First-principles data

| Compound | Space group | Case | Theory | Result |
|---|---|---|---|---|
| Au3Hf2Li | P4mm | keeping the Hf2Au3Cu lattice | r²SCAN | mean distance to the nearest neighbour 2.787 Å; mean distance from the Li site to its 10 nearest neighbours 2.832 Å |
| AgAu4Ni | P4/mmm | applied [100]–[001] shear of +1.5% | r²SCAN | mean distance to the nearest neighbour 2.756 Å; shortest distance from Ni to its first shell of neighbours 2.626 Å; longest distance from Ni to its first shell of neighbours 2.903 Å |
| Ba3HfO9Zr2 | P-3m1 | applied [0001]–[11-20] shear of +2.25% | HSE06 | mean distance to the nearest neighbour 2.255 Å; shortest distance from O to its first shell of neighbours 2.070 Å; longest distance from O to its first shell of neighbours 2.117 Å |
| alpha-silver gallium oxide | R-3m | applied [1-100]–[11-20] shear of +6.75% | GGA-PBEsol | mean distance to the nearest neighbour 1.990 Å; shortest distance from Ag to its first shell of neighbours 2.083 Å; longest distance from Ag to its first shell of neighbours 2.083 Å |